{"compound": "gaseous La(NH2)(OEt)2", "system": "name: amidodiethoxolanthanum", "method": "ωB97M-V//ωB97X-D3(BJ)", "La(6s) character of the attached electron's orbital at the anion's equilibrium geometry [%]": 46, "La(5d) character of the attached electron's orbital at the anion's equilibrium geometry [%]": 15, "portion of the geometry-optimised anion's extra-electron orbital falling outside the shells occupied in the free atoms [%]": 37, "root-mean-square radius of the excess electron's orbital at the optimized anion geometry [angstrom]": 3.4}